First-principles data

crystal; symmetry; case; theory; remark; result
amorphous InGaZnO_x (In/Ga/Zn molar ratio 1/1/4); -; "O atom (neighbours Zn at 1.90 Å (which has 4 O), Zn at 1.97 Å (4 O), Zn at 1.98 Å (3 O), Zn at 1.99 Å (5 O); 3.06 Å from the defect) at an O vacancy holding one H (charge +1; as H on metal; the missing O was bonded to 4 Zn; nearest metals Zn at 2.0 Å, Zn at 2.0 Å, Zn at 2.0 Å, Zn at 3.0 Å and Zn at 3.4 Å)"; DFT (r2SCAN); "not checked against measurements; a learned potential made the glass; without the cell's charged background, about 0.2 eV higher per unit of positive charge; with the core hole its sign may differ"; "O 1s XPS binding energy shift (initial-state approximation) referenced to the mean of all O sites in the defect-free film 0.47 eV; ΔEB(O 1s, initial state) with respect to the same site in the defect-free cell 0.46 eV"
gaseous Ga(NH2); -; name: amidogallium; B2GP-PLYP-D3(BJ)//ωB97X-D3(BJ); -; ionisation energy (vertical) 9.06 eV
amorphous In-Ga-O with In:Ga = 3:1; -; "O atom (bonded to 3 In; 3.33 Å from the defect) at an O vacancy holding one H (charge +1; as H on metal; the missing O was bonded to 3 In and 1 Ga; nearest metals Ga at 1.7 Å, In at 2.2 Å, In at 2.5 Å, Ga at 3.3 Å and In at 3.4 Å)"; DFT (r2SCAN); "not checked against measurements; a learned potential made the glass; without the cell's charged background, about 0.2 eV higher per unit of positive charge; with the core hole its sign may differ"; "O 1s XPS binding energy shift (initial-state approximation) referenced to the mean of all O sites in the defect-free film -0.24 eV; ΔEB(O 1s, initial state) with respect to the same site in the defect-free cell 0.01 eV"
Al3Lu; No. 221; vacancy-mediated Lu self-diffusion jump, 4.16 Å jump with fractional vector 1, 0, 0; RPBE + a wind-force scattering model; "the same calculation in r2SCAN missed its lab check; another atom leaves its site on the way; its sign is often wrong in transition metals"; wind effective charge–resistivity product K for current along the hop direction (negative if the atom is pushed with the electrons) -211 micro-ohm cm